First-principles data

triclinic RuGa₂O₅ (space group P1̄) by DFT-r2SCAN → magnetization M 0.00 μB per atom
orthorhombic AuCuSe (space group Pnma) by DFT-r2SCAN → calculated minimum vertical gap between the valence and conduction bands 0.20 eV
trigonal AlScMnSe₄ (space group P3m1) by r²SCAN+rVV10 → average volume per atom 24.2 Å^3/atom
Nb2Mn3Al (space group P63/mmc), (11-23) surface by DFT-r2SCAN → surface energy per unit area 2.39 J m⁻²
TiFe4Ga8 (space group I4/mmm) by DFT-r2SCAN → ρ 7.49 g/cm^3, E_coh 3.67 eV per atom, density of states at the Fermi level 0.424 per eV per atom
Pt2CoAl (space group P4/mmm) by DFT-r2SCAN → modulus of rigidity 97 GPa, Young modulus 253 GPa
hexagonal Nb₃Te₄ (space group P6₃/m), (213̄0) slab by r²SCAN+rVV10 → surface energy per unit area 0.78 J m⁻²
monoclinic InHg₆AgSi₄O₄F₂₄ (space group C2) by DFT-r2SCAN → magnetization M 0.00 μB per atom
hexagonal Ti₃LaBa₂H₃O₆ (space group P6₃/mmc), NSP calculation by DFT-r2SCAN → calculated energy gap 0.00 eV
orthorhombic RuCr₆ (space group Cmmm) by DFT-r2SCAN (remark: the magnetic order is undecided) → highest magnetic moment on any atom 2.51 Bohr magnetons, magnetisation μ0M 0.27 T, Fermi-level spin polarization magnitude 63 %
cubic CdTe (space group Pa3̄) by HSE06+D3 → calculated minimum vertical gap between the valence and conduction bands 0.92 eV, calculated band gap with SOC 0.65 eV, ρ 6.62 g/cm^3, energy relative to the most stable decomposition products 41 meV per atom [experiment: CdTe (F-43m): band gap 1.56 eV (0 K); CdTe (sphalerite, F-43m): band gap 1.5 eV (at Γ); CdTe (zinc blende, F-43m): density 5.8 g/cm³]
orthorhombic Ni₂MnY₂ (space group Cmce) by DFT-r2SCAN → E_f -0.29 eV per atom
monoclinic HfNiLa₂O₆ (space group P2₁/c) by r²SCAN+U+rVV10 → average volume per atom 13.0 Å^3/atom
triclinic NiGe₃ (space group P1̄) by DFT-r2SCAN → magnetization M 0.00 μB per atom
orthorhombic Mo₂YN₅ (space group Pnma) by DFT-r2SCAN → ρ 5.18 g/cm^3, energy relative to the most stable decomposition products 107 meV per atom, E_coh 5.67 eV per atom
monoclinic CuBaO₂ (space group C2) by HSE06+D3 → calculated energy gap 2.53 eV